Simulation summary

Calculations on the recoil ejection of N from the surface of adsorbate-free NbN(100) (outermost N atom with 5 N-Nb bonds to the surface, recoil along the outward surface normal, 0.78 nm² cell, 0 K) with r²SCAN molecular dynamics (remark: not checked against measurements) yield an outward kinetic energy left to the N once it has escaped (estimated after a recoil of 7.93 eV) of 0.22 eV and an outward kinetic energy left to the N once it has escaped (estimated after a recoil of 10.35 eV) of 2.84 eV.
Calculations on the recoil ejection of N from the surface of bare AlN(10-10) (kick along the outward normal to the N atom, which has 3 N-Al bonds to the surface and is outermost, 0.93 nm² cell at 0 K) with r²SCAN molecular dynamics (remark: not checked against measurements) yield an outward kinetic energy left to the N once it has escaped (estimated after a recoil of 11.28 eV) of 0.77 eV and an outward kinetic energy left to the N once it has escaped (estimated after a recoil of 12.87 eV) of 2.89 eV.